1. Ce4RuPt3 (space group Pmm2, no. 25): r²SCAN bare plasma frequency ω_pl 3.21 eV, Fermi-surface rms average of v_F 2.34 ×10⁵ m/s, product of electrical resistivity ρ and carrier mean free path λ 15.1 ×10⁻¹⁶ Ω m², smallest intraband plasma frequency 2.68 eV, Drude plasma energy (maximum over directions) 3.60 eV, resistivity × MFP along the best axis 12.4 ×10⁻¹⁶ Ω m²